First-principles data

Crystal & Case & Theory & Remark & Elastic constant C11 [GPa] & Elastic constant C22 [GPa] & Elastic constant C33 [GPa] & Elastic constant C23 [GPa] & Elastic constant C13 [GPa] & Elastic constant C12 [GPa] \\
\hline
polar o-phase ZrO₂ with Ge on 6.25% of cation sites, the dopants occupying neighbouring cation planes one after another, perpendicular to the Pca2_1 c axis & zero external stress, Zr₃₀Ge₂O₆₄ periodic cell, one domain, index 1 for the long axis and 3 for the polar axis, pointing along P relative to fluorite & DFT-LDA & not checked against measurements & 352 & 374 & 384 & 134 & 120 & 141 \\